Computed values

| formula | space group | system | theory | density of states N(E) averaged over approximately EF ± 0.2 eV [states/eV per atom] | total energy per atom referenced to zero strain [meV/atom] | longitudinal stress in uniaxial tension (+) or compression (−) [GPa] |
|---|---|---|---|---|---|---|
| Pt6Ge2Si | P-62m | +2% uniaxial strain along [1-100], other dimensions held | GGA-PBE | 0.227 | 4.471 | 4.439 |